Calculated properties

S1 Zn1 (#156) by GGA-PBEsol => frequency of the lowest Γ-point optical mode (negative values denote imaginary frequencies) 12.94 1/cm
C1 Ge1 (#156), at 10 GPa by GFN1-xTB (tight binding) => frequency of the lowest Γ-point optical mode (negative values denote imaginary frequencies) 87.09 1/cm
N5 O2 Sc3 Ta2 (#139) by MACE-MPA-0 (machine-learned potential) => frequency of the lowest Γ-point optical mode (negative values denote imaginary frequencies) -267.6 1/cm
Kr (#194) by rVV10 => frequency of the lowest Γ-point optical mode (negative values denote imaginary frequencies) 27.43 1/cm
Ag3 Co1 Ni4 (#99) by EAM (force field) => frequency of the lowest Γ-point optical mode (negative values denote imaginary frequencies) 93.04 1/cm
Cu1 Pd2 Ta1 (#123) by PET-OMat-S (machine-learned potential) => frequency of the lowest Γ-point optical mode (negative values denote imaginary frequencies) 107.8 1/cm
V4Re5 (I4/mmm) by PET-OMat-S (machine-learned potential) => frequency of the lowest Γ-point optical mode (negative values denote imaginary frequencies) 95.22 1/cm
Fe2 Nb1 Zr2 (#71) by PET-OMat-S (machine-learned potential) => frequency of the lowest Γ-point optical mode (negative values denote imaginary frequencies) 92.54 1/cm
MnNi2Bi3S6 (C2/m) by MACE-MPA-0 (machine-learned potential) => frequency of the lowest Γ-point optical mode (negative values denote imaginary frequencies) 38.28 1/cm
Al2 B2 N1 P3 (#156) by SevenNet-0 (machine-learned potential) => frequency of the lowest Γ-point optical mode (negative values denote imaginary frequencies) 74.40 1/cm
Mo1 Ni2 Si2 (#139) by GGA-PBEsol => frequency of the lowest Γ-point optical mode (negative values denote imaginary frequencies) 144.9 1/cm
Fe5B2 (C2/c) by GGA-PBEsol => frequency of the lowest Γ-point optical mode (negative values denote imaginary frequencies) 125.7 1/cm
Hf1 Ir1 Mn1 Rh1 (#111) by PET-OMat-S (machine-learned potential) => frequency of the lowest Γ-point optical mode (negative values denote imaginary frequencies) 59.07 1/cm
Ta5Nb3 (Im-3m) by rev-vdW-DF2 => frequency of the lowest Γ-point optical mode (negative values denote imaginary frequencies) 98.07 1/cm
In1 Sc1 Se4 Tl2 (#10) by PET-OMat-S (machine-learned potential) => frequency of the lowest Γ-point optical mode (negative values denote imaginary frequencies) 30.86 1/cm
As2 Si1 Zr6 (#189) by HSE06 hybrid DFT => frequency of the lowest Γ-point optical mode (negative values denote imaginary frequencies) 114.7 1/cm
Co1 Mo1 Ru3 Ti3 (#99) by GGA-PBEsol => frequency of the lowest Γ-point optical mode (negative values denote imaginary frequencies) 81.68 1/cm
Bi1 O6 Sr1 Ta1 (#149) by MACE-MPA-0 (machine-learned potential) => frequency of the lowest Γ-point optical mode (negative values denote imaginary frequencies) 57.42 1/cm
Cr5Sn (Cmmm) by SevenNet-l3i5 (machine-learned potential) => frequency of the lowest Γ-point optical mode (negative values denote imaginary frequencies) 93.62 1/cm
Li2 Se3 U1 (#12) by GGA-PBEsol => frequency of the lowest Γ-point optical mode (negative values denote imaginary frequencies) 60.55 1/cm
Au4 Cu1 (#139) by EAM (force field) => frequency of the lowest Γ-point optical mode (negative values denote imaginary frequencies) 51.62 1/cm
B1 N5 Sc3 Y1 (#44) by MACE-MPA-0 (machine-learned potential) => frequency of the lowest Γ-point optical mode (negative values denote imaginary frequencies) -523.2 1/cm
Ag1 Al7 (#225) by MACE-MPA-0 (machine-learned potential) => frequency of the lowest Γ-point optical mode (negative values denote imaginary frequencies) 68.78 1/cm
Au1 C6 F5 (#63) by PET-MAD-S 1.6+D3(BJ) (machine-learned potential) => frequency of the lowest Γ-point optical mode (negative values denote imaginary frequencies) 12.66 1/cm
Cd1 Cs2 O4 Ti1 (#82) by GGA-PBEsol => frequency of the lowest Γ-point optical mode (negative values denote imaginary frequencies) 37.87 1/cm, mean clamped-ion dielectric constant 3.697, n_avg (long-wavelength limit, mean over directions) 1.923, refractive index difference ne − no -0.049
Co3 Ni1 Pd4 (#25) by GGA-PBEsol => frequency of the lowest Γ-point optical mode (negative values denote imaginary frequencies) 53.75 1/cm
Co1 Pt12 Re3 (#123) by PET-OMat-S (machine-learned potential) => frequency of the lowest Γ-point optical mode (negative values denote imaginary frequencies) 44.70 1/cm
O4 Sr3 Zn1 (#221) by MACE-MPA-0 (machine-learned potential) => frequency of the lowest Γ-point optical mode (negative values denote imaginary frequencies) -221.4 1/cm
C8H8Fe2N8O4S2 (#2), at 0.5 GPa by rVV10 (remark: doubtful: the cell isn't fully relaxed) => frequency of the lowest Γ-point optical mode (negative values denote imaginary frequencies) 30.07 1/cm
C7H11NO4 (#4) by PET-OMAD-S+D3(BJ) (machine-learned potential) => frequency of the lowest Γ-point optical mode (negative values denote imaginary frequencies) 28.66 1/cm
Cd1 Hg3 Te7 Zn3 (#160) by SevenNet-l3i5 (machine-learned potential) => frequency of the lowest Γ-point optical mode (negative values denote imaginary frequencies) 15.29 1/cm
Mn2Fe5Pt3 (P2/m) by MACE-MPA-0 (machine-learned potential) => frequency of the lowest Γ-point optical mode (negative values denote imaginary frequencies) 52.19 1/cm